{"compound": "(112)[1-10] symmetric tilt grain boundary in θ-CuAl2", "method": "PBEsol + Landauer transport", "remark": "the same calculation in r2SCAN missed its lab check on pure metals' clean boundaries; may include another fault beside the boundary; a lower structure may exist", "specific resistance [fΩ m²]": 0.518, "mean electron reflection probability [%]": 34.7, "Landauer conductance per area [×10¹⁵ S/m²]": 0.6709}
{"compound": "fcc Cu(111) / 7 atomic planes of Ta-terminated WC-type TaN(0001) / fcc Cu(111) junction", "system": "listed from the bottom up, matched at 4:3:4 surface cells, strained by up to 0.4%, each crystal's close-packed rows turned from the last one's by 30° then 30°, the two leads twinned", "method": "PBEsol + Landauer transport", "remark": "the same calculation in r2SCAN missed its lab check on sharp joins of pure metals; an idealized interface; tunneling, so only an order of magnitude", "specific resistance [fΩ m²]": 101, "mean electron reflection probability [%]": 99.1, "Landauer conductance per area [×10¹⁵ S/m²]": 0.009823}
{"compound": "Σ27 (115)[1-10] symmetric tilt grain boundary in CsCl-type IrAl", "method": "PBEsol+SOC + Landauer transport", "remark": "the same calculation in r2SCAN missed its lab check on pure metals' clean boundaries", "specific resistance [fΩ m²]": 8.49, "mean electron reflection probability [%]": 72.8, "Landauer conductance per area [×10¹⁵ S/m²]": 0.08576}
{"compound": "the Mo-terminated A15 Mo3Si(001) / 7 Cl atoms per nm² / Mo2Si-terminated A15 Mo3Si(001) junction", "system": "listed from the bottom up, close-packed rows parallel", "method": "r²SCAN + Landauer transport", "remark": "this method missed its lab check on sharp joins of pure metals; an idealized interface; may not be converged; a lower structure may exist", "specific resistance [fΩ m²]": 2.31, "mean electron reflection probability [%]": 65.0, "Landauer conductance per area [×10¹⁵ S/m²]": 0.2816}
{"compound": "the fcc Rh(111) / FeB-type TiSi(010) junction", "system": "listed from the bottom up, matched at 15:3 surface cells, strained by up to 1.9%, each crystal's close-packed rows turned from the last one's by 8°", "method": "r²SCAN + Landauer transport", "remark": "this method missed its lab check on sharp joins of pure metals; an idealized interface; it has moments that may be an artifact; a lower structure may exist", "specific resistance [fΩ m²]": 4.45, "mean electron reflection probability (incident from the lower Rh) [%]": 93.1, "mean electron reflection probability (incident from the upper TiSi) [%]": 41.1, "Landauer conductance per area [×10¹⁵ S/m²]": 0.1508}
{"compound": "Σ25 (430)[001] symmetric tilt grain boundary in rock-salt TiN", "method": "LAK + Landauer transport", "remark": "the same calculation in r2SCAN missed its lab check on pure metals' clean boundaries", "specific resistance [fΩ m²]": 0.778, "mean electron reflection probability [%]": 49.4, "Landauer conductance per area [×10¹⁵ S/m²]": 0.6347}
{"compound": "Σ59 (7-13)[11-2] symmetric tilt grain boundary in rock-salt HfN", "method": "LAK + Landauer transport", "remark": "the same calculation in r2SCAN missed its lab check on pure metals' clean boundaries", "specific resistance [fΩ m²]": 1.87, "mean electron reflection probability [%]": 67.6, "Landauer conductance per area [×10¹⁵ S/m²]": 0.3613}
{"compound": "the Σ11 (332)[1-10] symmetric tilt grain boundary in rock-salt ZrN", "method": "LAK + Landauer transport", "remark": "the same calculation in r2SCAN missed its lab check on pure metals' clean boundaries; a lower structure may exist", "specific resistance [fΩ m²]": 1.53, "mean electron reflection probability [%]": 63.9, "Landauer conductance per area [×10¹⁵ S/m²]": 0.4183}
{"compound": "(-1 5 -4)/(-1 2 -1) asymmetric tilt grain boundary with a 19.1° misorientation about [111] in fcc Rh", "method": "PBEsol + Landauer transport", "remark": "the same calculation in r2SCAN missed its lab check; a form of nearly equal energy has another resistance", "specific resistance [fΩ m²]": 0.388, "mean electron reflection probability (incident from the (-1 5 -4) grain) [%]": 47.0, "mean electron reflection probability (incident from the (-1 2 -1) grain) [%]": 47.2, "Landauer conductance per area [×10¹⁵ S/m²]": 1.216}
{"compound": "(1 0 0) antiphase boundary with Al excess and displacement vector 1/2[1 -1 1] in CsCl-structured NiAl", "method": "LAK + Landauer transport", "remark": "the same calculation in r2SCAN missed its lab check on pure metals' clean boundaries", "specific resistance [fΩ m²]": 0.590, "mean electron reflection probability [%]": 36.6, "Landauer conductance per area [×10¹⁵ S/m²]": 0.6208}
{"compound": "bcc Mo(110) / fluorite AuAl2(110) junction", "system": "listed from the bottom up, matched at 4:1 surface cells, strained by up to 2.4%, close-packed rows parallel", "method": "PBEsol+SOC + Landauer transport", "remark": "the same calculation in r2SCAN missed its lab check on sharp joins of pure metals; an idealized interface", "specific resistance [fΩ m²]": 2.33, "mean electron reflection probability (incident from the lower Mo) [%]": 77.2, "mean electron reflection probability (incident from the upper AuAl2) [%]": 55.1, "Landauer conductance per area [×10¹⁵ S/m²]": 0.2834}
{"compound": "asymmetric 27.8° grain boundary (2 -8 7)/(-10 4 1) (Σ13) in bcc Mo", "method": "PBEsol + Landauer transport", "remark": "the same calculation in r2SCAN missed its lab check", "specific resistance [fΩ m²]": 0.908, "mean electron reflection probability (incident from the (2 -8 7) grain) [%]": 52.1, "mean electron reflection probability (incident from the (-10 4 1) grain) [%]": 53.5, "Landauer conductance per area [×10¹⁵ S/m²]": 0.5817}
{"compound": "(31-42) twin-matrix interface in HCP rhenium", "method": "PBEsol + Landauer transport", "remark": "the same calculation in r2SCAN missed its lab check", "specific resistance [fΩ m²]": 1.61, "mean electron reflection probability [%]": 65.6, "Landauer conductance per area [×10¹⁵ S/m²]": 0.4076}
{"compound": "(20-23) twinning boundary in the WC-type phase of TaN", "method": "r²SCAN + Landauer transport", "remark": "this method missed its lab check on pure metals' clean boundaries; a lower structure may exist; sensitive to the cell, as the crystal has few channels; may not be converged", "specific resistance [fΩ m²]": 98.0, "mean electron reflection probability [%]": 73.4, "Landauer conductance per area [×10¹⁵ S/m²]": 0.007495}
{"compound": "fcc Rh(111) / Pd3Si-terminated Fe2P-type Pd2Si(0001) junction", "system": "listed from the bottom up, matched at 16:3 surface cells, strained by up to 2.1%, each crystal's close-packed rows turned from the last one's by 21°", "method": "PBEsol + Landauer transport", "remark": "the same calculation in r2SCAN missed its lab check on sharp joins of pure metals; an idealized interface; may not be converged; a lower structure may exist", "specific resistance [fΩ m²]": 2.60, "mean electron reflection probability (incident from the lower Rh) [%]": 88.0, "mean electron reflection probability (incident from the upper Pd2Si) [%]": 45.7, "Landauer conductance per area [×10¹⁵ S/m²]": 0.2575}
{"compound": "the (20-21)[1-210] symmetric tilt grain boundary in AlB2-type TiB2", "method": "LAK + Landauer transport", "remark": "the same calculation in r2SCAN missed its lab check on pure metals' clean boundaries", "specific resistance [fΩ m²]": 5.26, "mean electron reflection probability [%]": 65.1, "Landauer conductance per area [×10¹⁵ S/m²]": 0.1237}
{"compound": "Cu(111)/Ru(0001) interface (fcc/hcp)", "system": "the lowest in energy of 3 small samples, listed from the bottom up, matched at 13:12 surface cells, strained by up to 1.4%, each crystal's close-packed rows turned from the last one's by 16°, with about 50% of the atoms exchanged at random between the two interfacial planes", "method": "PBEsol + Landauer transport", "remark": "the same calculation in r2SCAN missed its lab check on sharp joins of pure metals; the mixing is imposed, and needn't be stable", "specific resistance [fΩ m²]": 0.975, "mean electron reflection probability (incident from the lower Cu) [%]": 47.5, "mean electron reflection probability (incident from the upper Ru) [%]": 66.1, "Landauer conductance per area [×10¹⁵ S/m²]": 0.5824}
{"compound": "CsCl-type NiAl(110) / about 10 Å of melt-quenched W2N / CsCl-type NiAl(110) junction", "system": "the lowest in energy of 3 small samples, listed from the bottom up, close-packed rows parallel", "method": "r²SCAN + Landauer transport", "remark": "this method missed its lab check on sharp joins of pure metals; a learned potential made the glass; the film has reacted with the leads", "specific resistance [fΩ m²]": 2.94, "mean electron reflection probability [%]": 75.2, "Landauer conductance per area [×10¹⁵ S/m²]": 0.2559}
{"compound": "Σ17 (334)[1-10] symmetric tilt grain boundary in CsCl-type RhAl", "method": "PBEsol + Landauer transport", "remark": "the same calculation in r2SCAN missed its lab check on pure metals' clean boundaries; a lower structure may exist", "specific resistance [fΩ m²]": 2.92, "mean electron reflection probability [%]": 55.7, "Landauer conductance per area [×10¹⁵ S/m²]": 0.1906}
{"compound": "D513 Ni2Al3(11-20) / 7.4 O atoms per nm² / D513 Ni2Al3(11-20) junction", "system": "listed from the bottom up, close-packed rows parallel", "method": "PBEsol + Landauer transport", "remark": "the same calculation in r2SCAN missed its lab check on sharp joins of pure metals; an idealized interface; a lower structure may exist", "specific resistance [fΩ m²]": 2.75, "mean electron reflection probability [%]": 61.9, "Landauer conductance per area [×10¹⁵ S/m²]": 0.2255}
{"compound": "the hcp Ru(0001) / 7 atomic planes of Ta-terminated rock-salt TaN(111) / hcp Ru(0001) junction", "system": "listed from the bottom up, matched at 4:3:4 surface cells, strained by up to 0.3%, each crystal's close-packed rows turned from the last one's by 30° then 30°", "method": "PBEsol + Landauer transport", "remark": "the same calculation in r2SCAN missed its lab check on sharp joins of pure metals; an idealized interface", "specific resistance [fΩ m²]": 1.12, "mean electron reflection probability [%]": 65.1, "Landauer conductance per area [×10¹⁵ S/m²]": 0.5789}
{"compound": "bcc tungsten (110) junction containing 3.5 hydrogen atoms per square nanometre at the interface", "system": "listed from the bottom up, close-packed rows parallel", "method": "LAK + Landauer transport", "remark": "the same calculation in r2SCAN missed its lab check on sharp joins of pure metals; an idealized interface", "specific resistance [fΩ m²]": 0.202, "mean electron reflection probability [%]": 12.4, "Landauer conductance per area [×10¹⁵ S/m²]": 0.6120}
{"compound": "the bcc W(110) / 7 F atoms per nm² / fcc Cu(111) junction", "system": "listed from the bottom up, matched at 14:18 surface cells, strained by up to 1.3%, each crystal's close-packed rows turned from the last one's by 6°", "method": "r²SCAN + Landauer transport", "remark": "this method missed its lab check on sharp joins of pure metals; an idealized interface; a lower structure may exist", "specific resistance [fΩ m²]": 2.19, "mean electron reflection probability (incident from the lower W) [%]": 61.9, "mean electron reflection probability (incident from the upper Cu) [%]": 72.5, "Landauer conductance per area [×10¹⁵ S/m²]": 0.3066}
{"compound": "hcp Ru(0001) / 4 atomic planes of hcp Re(0001) / hcp Ru(0001) junction", "system": "listed from the bottom up, strained by up to 1.3%, close-packed rows parallel", "method": "LAK + Landauer transport", "remark": "the same calculation in r2SCAN missed its lab check on sharp joins of pure metals; an idealized interface", "specific resistance [fΩ m²]": 0.613, "mean electron reflection probability [%]": 50.4, "Landauer conductance per area [×10¹⁵ S/m²]": 0.8222}